We ran r2SCAN+rVV10 on Sn3TeSe2 (Immm) and found that its principal component of the electric field gradient at the tellurium site is -4.56 ×10²¹ V/m², its η_Q(Te) is 0.27, its principal component of the electric field gradient at the selenium site is 1.59 ×10²¹ V/m² and its η_Q(Se) is 0.33.
When Sr2Cu2CoO2Se2 (I4/mmm, no. 139) is calculated with DFT (r2SCAN), the average partial charge on strontium by Bader partitioning is 1.53 e, the average partial charge on copper by Bader partitioning is 0.34 e, the average partial charge on cobalt by Bader partitioning is 1.17 e, the average partial charge on oxygen by Bader partitioning is -1.39 e and the average partial charge on selenium by Bader partitioning is -1.06 e.
When MnCrTiO6 (manganese chromium titanium oxide) (P42nm, no. 102) is calculated with r2SCAN+U, the electron mass m* in the basal (ab) plane is 2.6 m_0 and the electron effective mass m_e* along the c direction is 5.9 m_0.
We ran r2SCAN+rVV10 on Tl2Se (P-3m1) and found that its plasma frequency ω_p is 0.66 eV, its √⟨v_F²⟩ is 3.84 ×10⁵ m/s, its interconnect figure of merit ρλ is 485 ×10⁻¹⁶ Ω m², its ħω_p,min is 0.62 eV, its highest plasma frequency ω_p in any direction is 0.73 eV and its resistivity scaling figure of merit ρλ for the best axis is 376 ×10⁻¹⁶ Ω m².
We ran r2SCAN+rVV10 on SrYSb (I4/mmm) and found that its average volume per atom is 33.1 Å^3/atom.
We ran r2SCAN+U on MnRhTeO6 (P-31c, no. 163) and found that its 3d orbital population per Mn atom (occupied states) is 5.0, its mean energy of the filled manganese 3d states measured from the Fermi level is -2.96 eV, its 4d orbital population per Rh atom (occupied states) is 7.0, its mean energy of the filled rhodium 4d states measured from the Fermi level is -2.99 eV, its 5s orbital population per Te atom (occupied states) is 0.8 and its mean energy of the filled tellurium 5s states measured from the Fermi level is -10.39 eV.
We ran DFT (r2SCAN) on Pd2SnSe3 (palladium tin selenide) (P-3m1, no. 164) and found that its plasma frequency ω_p is 3.36 eV, its √⟨v_F²⟩ is 3.41 ×10⁵ m/s, its interconnect figure of merit ρλ is 17.4 ×10⁻¹⁶ Ω m², its ħω_p,min is 3.00 eV, its highest plasma frequency ω_p in any direction is 3.53 eV and its resistivity scaling figure of merit ρλ for the best axis is 16.0 ×10⁻¹⁶ Ω m².
We ran r2SCAN+rVV10 on CoSnSe3 (P21/m) and found that its 3d orbital population per Co atom (occupied states) is 7.7, its mean energy of the filled cobalt 3d states measured from the Fermi level is -1.71 eV, its 5s orbital population per Sn atom (occupied states) is 1.6, its mean energy of the filled tin 5s states measured from the Fermi level is -6.76 eV, its 5p orbital population per Sn atom (occupied states) is 2.0 and its 4p orbital population per Se atom (occupied states) is 4.4.
We ran DFT (r2SCAN) on tetragonal Fe2B and found that its Fe 3d projected DOS at the Fermi level (states/eV per Fe atom) is 0.65 and its B 2p projected DOS at the Fermi level (states/eV per B atom) is 0.11.
When the Mössbauer hyperfine parameters of 119Sn in Sc3CoIr2Sn3 intermetallic (P-62m, no. 189) is calculated with DFT (r2SCAN), the Sn Mössbauer isomer shift with respect to CaSnO3 or SnO2 is 1.61 mm/s, the tin quadrupole splitting Δ is -1.05 mm/s, the principal component of the electric field gradient at the tin site is 12.5 ×10²¹ V/m² and the η_Q(Sn) is 0.35.
We ran r2SCAN+rVV10 shifted to the HSE06 gap on RbAgTiCl6 (rubidium silver titanium chloride) (P312, no. 149) and found that its computed E_onset − E_g is 0.03 eV, its energy at which direct absorption first reaches 10 per micrometre is 2.61 eV, its direct optical absorption coefficient α at λ = 589 nm is 0.00 per μm and its ideal PCE at 0.5 μm absorber thickness (direct transitions only) is 8.8 %.
When Al(SO4)(OH) (C2/c, no. 15) is calculated with DFT (r2SCAN), the 11 component of the elastic stiffness tensor in Voigt notation is 228 GPa, the 12 component of the elastic stiffness tensor in Voigt notation is 53.7 GPa, the 13 component of the elastic stiffness tensor in Voigt notation is 80.1 GPa, the 22 component of the elastic stiffness tensor in Voigt notation is 112 GPa, the 23 component of the elastic stiffness tensor in Voigt notation is 28.9 GPa and the 33 component of the elastic stiffness tensor in Voigt notation is 216 GPa.